Computed values

| compound | case | theory | remark | result |
|---|---|---|---|---|
| SeMoS/SMoSe bilayer of Janus MoSSe in the AbA BcB configuration | under -2% biaxial strain, stacking listed bottom to top, anions in uppercase | rev-vdW-DF2 | not checked against measurements | change in electrostatic potential from the bottom vacuum to the top vacuum -70.3 mV; rigid-layer shear mode frequency 20.1 cm-1; interlayer breathing frequency ωLB in the rigid-layer model 33.2 cm-1; splitting between the two highest valence bands at K 72 meV; ΔV (electrostatic potential averaged over atomic sites, top layer − bottom layer) -68.1 mV |
| 6L WSe2 (AbA/BcB/CaC/AbA/BcB/AbA) | stacking written from the bottom layer up, anion sites capitalized | HSE06-D3(BJ) on r2SCAN+rVV10 geometries | not checked against measurements | change in electrostatic potential from the bottom vacuum to the top vacuum -138.3 mV; out-of-plane polarization P_2D (positive upward) -1.225 pC/m |
| AbC BcA-stacked HfSSe/SnS2 heterobilayer with HfSSe on top, ordered S-Hf-Se from the bottom | stacking listed bottom to top, anions in uppercase, layers strained to a common in-plane lattice constant | rev-vdW-DF2 | not checked against measurements | change in electrostatic potential from the bottom vacuum to the top vacuum 72.8 mV; rigid-layer shear mode frequency 12.9 cm-1; interlayer breathing frequency ωLB in the rigid-layer model 30.9 cm-1 |